Calculated properties

TASK predicts that MgC2 in P-6m2 has a calculated excess of the least direct gap over the band gap in TASK of 0.17 eV.

TASK gives SnGe2O6 in P-31m a calculated excess of the least direct gap over the band gap in TASK of 0.04 eV.

TASK gives monoclinic Ga2S3 in Cc a calculated excess of the least direct gap over the band gap in TASK of 0.00 eV.

TASK predicts that MgBa3GeN4 in Pnna has a calculated excess of the least direct gap over the band gap in TASK of 0.18 eV.

TASK predicts that Sn2Cs2O3 in R-3m has a calculated excess of the least direct gap over the band gap in TASK of 0.00 eV.

TASK predicts that SnSr2BaS4 in Cm has a calculated excess of the least direct gap over the band gap in TASK of 0.00 eV.

TASK predicts that Mg7NaK6H8F13 in Pmm2 has a calculated excess of the least direct gap over the band gap in TASK of 0.65 eV.

TASK predicts that GeS2 in P-4m2 has a calculated excess of the least direct gap over the band gap in TASK of 0.06 eV.

TASK gives Ga7InSe11 in P1 a calculated excess of the least direct gap over the band gap in TASK of 0.08 eV.

TASK gives Zn5Ga5SbAs4S5 in Pmm2 a calculated excess of the least direct gap over the band gap in TASK of 0.00 eV.

TASK gives Ge2SiAs3 in C2/m a calculated excess of the least direct gap over the band gap in TASK of 0.00 eV.

TASK gives HBO2 in Cc a calculated excess of the least direct gap over the band gap in TASK of 0.34 eV.

TASK gives RbNaNb2Se4 in R3m a calculated excess of the least direct gap over the band gap in TASK of 0.25 eV.

TASK predicts that SnPt2S6 in P-31m has a calculated excess of the least direct gap over the band gap in TASK of 0.08 eV.

TASK gives InS in R3m a calculated excess of the least direct gap over the band gap in TASK of 0.00 eV.

TASK predicts that Ga2HgSi6Se2 in R-3m has a calculated excess of the least direct gap over the band gap in TASK of 0.53 eV.